Calculated properties

OFR2 run on ZnAuLa₂Si₂ [P6̄m2, No. 187] finished: density of states within about 0.2 eV of the Fermi level = 0.798 states/eV per atom
WC run on Ti2VSi3 [Amm2], +1.6% biaxial strain in the (100) plane finished: density of states within about 0.2 eV of the Fermi level = 0.698 states/eV per atom
MS-PBEl run on ZrAu2Ga [Fm-3m], on the lattice of ZrCu2Ga finished: density of states within about 0.2 eV of the Fermi level = 0.263 states/eV per atom
r2SCAN meta-GGA run on NiAs-type NbS [P63/mmc], +3% biaxial strain in the (10-10) plane finished: density of states within about 0.2 eV of the Fermi level = 0.672 states/eV per atom, mean Fermi velocity = 5.281 10⁵ m/s, energy relative to the unstrained cell = 24.19 meV/atom, mean in-plane stress, positive in tension = 8.360 GPa
N12 run on Zr6GaSi [P-6m2] finished: density of states within about 0.2 eV of the Fermi level = 0.657 states/eV per atom
HSE06 hybrid DFT run on SnHf₂Sb₃ [P4̄m2, No. 115], (100) biaxial strain, ε = +2.25% finished: density of states within about 0.2 eV of the Fermi level = 0.318 states/eV per atom, energy relative to the unstrained cell = 11.63 meV/atom, mean in-plane stress, positive in tension = 3.340 GPa
HSE06 hybrid DFT run on CoGeSi [F4̄3m, No. 216] finished: density of states within about 0.2 eV of the Fermi level = 0.290 states/eV per atom, mean Fermi velocity = 9.222 10⁵ m/s
DFT-LDA run on Mg2Pd3Sn [P-3m1] finished: density of states within about 0.2 eV of the Fermi level = 0.336 states/eV per atom
v2-sregTM run on Ga₃PdIr₂ [P4/mmm, No. 123] finished: density of states within about 0.2 eV of the Fermi level = 0.238 states/eV per atom
DFT (PBEsol) run on hcp silver [P6₃/mmc, No. 194], sheared by +2.25% between the [0001] and [112̄0] axes finished: density of states within about 0.2 eV of the Fermi level = 0.281 states/eV per atom, mean Fermi velocity = 13.24 10⁵ m/s, energy relative to the unstrained cell = 0.413 meV/atom, shear stress = 0.563 GPa
HSE06 hybrid DFT run on Al₅In [Pmmm, No. 47] (remark: doubtful) finished: density of states within about 0.2 eV of the Fermi level = 0.363 states/eV per atom
HSE12s run on 3R-niobium diselenide, [112̄0] axis strained uniaxially by -1% finished: density of states within about 0.2 eV of the Fermi level = 0.761 states/eV per atom, mean Fermi velocity = 2.796 10⁵ m/s
r2SCAN-L run on PbNiCoCd [F4̄3m, No. 216] finished: density of states within about 0.2 eV of the Fermi level = 0.418 states/eV per atom, mean Fermi velocity = 5.220 10⁵ m/s, spin polarisation near the Fermi level = -16.87 %, largest spin moment on one atom = 1.399 μB
TM run on BiAu₃Te₄ [C2/m, No. 12], in the Ag₃BiTe₄ lattice finished: density of states within about 0.2 eV of the Fermi level = 0.337 states/eV per atom
r2SCAN+D3(BJ) run on BiAl₄Sb₃ [I4mm, No. 107] finished: density of states within about 0.2 eV of the Fermi level = 0.136 states/eV per atom
PBEsol+SOC run on Ag2RuBr6 [Fm-3m], on the lattice of K2RuBr6 finished: density of states within about 0.2 eV of the Fermi level = 0.490 states/eV per atom, largest spin moment on one atom = 1.306 μB, largest orbital moment on one atom, in size = 0.162 μB
DFT (PBEsol) run on LaIn2Ge2 [P-3m1] finished: density of states within about 0.2 eV of the Fermi level = 0.419 states/eV per atom, Drude plasma energy (mean over directions) = 3.595 eV, Drude plasma energy (in the basal plane) = 4.257 eV, Drude plasma energy (along c) = 1.591 eV, resistivity times mean free path, ρλ (mean over directions) = 22.91 10⁻¹⁶ Ω m², resistivity times mean free path, ρλ (in the basal plane) = 17.03 10⁻¹⁶ Ω m²
DFT (PBEsol) run on Zr₃CN₂ [P3̄m1, No. 164], in the Ti₃CN₂ lattice finished: density of states within about 0.2 eV of the Fermi level = 0.251 states/eV per atom, Drude plasma energy (mean over directions) = 8.320 eV, Drude plasma energy (in the basal plane) = 8.260 eV, Drude plasma energy (along c) = 8.439 eV, resistivity times mean free path, ρλ (mean over directions) = 7.387 10⁻¹⁶ Ω m², resistivity times mean free path, ρλ (in the basal plane) = 7.496 10⁻¹⁶ Ω m²
r2SCAN+SOC run on ordered Hf₀.₂₅Ti₀.₇₅N [Pmmm, No. 47] finished: density of states within about 0.2 eV of the Fermi level = 0.383 states/eV per atom
MS-PBEl run on MnSeF [P3m1, No. 156] finished: density of states within about 0.2 eV of the Fermi level = 0.322 states/eV per atom, mean Fermi velocity = 3.197 10⁵ m/s, spin polarisation near the Fermi level = 100 %, largest spin moment on one atom = 4.112 μB
BLYP run on La3In2 [Immm] (remark: doubtful: it relaxed to a cell whose proportions differ from the given one's by over 8%) finished: density of states within about 0.2 eV of the Fermi level = 1.166 states/eV per atom, shear modulus (Hill average) = 15.20 GPa, Young's modulus (Hill average) = 40.04 GPa, Poisson's ratio (Hill average) = 0.317, longitudinal speed of sound in a polycrystal = 3.061 km/s, transverse speed of sound in a polycrystal = 1.584 km/s
DFT (PBEsol) run on InZr₂N MAX phase, under biaxial strain of +1.5% in the (0001) plane, other dimensions fixed finished: density of states within about 0.2 eV of the Fermi level = 0.437 states/eV per atom, energy relative to the unstrained cell = 7.485 meV/atom, mean in-plane stress, positive in tension = 4.506 GPa
HSE06 hybrid DFT run on ZrNbZn [I4mm] (remark: doubtful) finished: density of states within about 0.2 eV of the Fermi level = 0.600 states/eV per atom, mean Fermi velocity = 3.861 10⁵ m/s
SCAN run on TiIrHgAl [F-43m] finished: density of states within about 0.2 eV of the Fermi level = 0.469 states/eV per atom, mean Fermi velocity = 2.737 10⁵ m/s
DFT-LDA run on TiAg [Pmma], -2.4% biaxial strain in the (010) plane finished: density of states within about 0.2 eV of the Fermi level = 1.348 states/eV per atom, mean Fermi velocity = 2.314 10⁵ m/s, spin polarisation near the Fermi level = -4.08 %, largest spin moment on one atom = 0.551 μB
r2SCAN meta-GGA run on Zr2Ge [P4/nmm] finished: density of states within about 0.2 eV of the Fermi level = 0.633 states/eV per atom
HSE06 hybrid DFT run on Fe₄ZrMg [F4̄3m, No. 216] finished: density of states within about 0.2 eV of the Fermi level = 0.485 states/eV per atom, spin polarisation near the Fermi level = -4.57 %, largest spin moment on one atom = 3.012 μB
HSE06 hybrid DFT run on ZrTaFeAl3 [R3m] finished: density of states within about 0.2 eV of the Fermi level = 0.418 states/eV per atom, spin polarisation near the Fermi level = -24.62 %, largest spin moment on one atom = 3.067 μB
r2SCAN meta-GGA run on AgYAs [P6₃/mmc, No. 194] finished: density of states within about 0.2 eV of the Fermi level = 0.568 states/eV per atom, Drude plasma energy (mean over directions) = 3.682 eV, Drude plasma energy (in the basal plane) = 3.382 eV, Drude plasma energy (along c) = 4.218 eV, resistivity times mean free path, ρλ (mean over directions) = 16.59 10⁻¹⁶ Ω m², resistivity times mean free path, ρλ (in the basal plane) = 21.78 10⁻¹⁶ Ω m²
r2SCAN-L run on AlWS₄ [Cmmm, No. 65] finished: density of states within about 0.2 eV of the Fermi level = 0.601 states/eV per atom
r2SCAN meta-GGA run on CuBa₃N₂O [P4/mmm, No. 123] (remark: doubtful: a missing or small moment may come from starting with too little spin, or none) finished: density of states within about 0.2 eV of the Fermi level = 0.499 states/eV per atom
DFT (PBEsol) run on NiPtCo₂ [I4/mmm, No. 139], (100) biaxial strain, ε = -2% finished: density of states within about 0.2 eV of the Fermi level = 1.106 states/eV per atom, mean Fermi velocity = 3.004 10⁵ m/s, spin polarisation near the Fermi level = -69.13 %, largest spin moment on one atom = 1.747 μB, energy relative to the unstrained cell = 9.741 meV/atom, mean in-plane stress, positive in tension = -6.925 GPa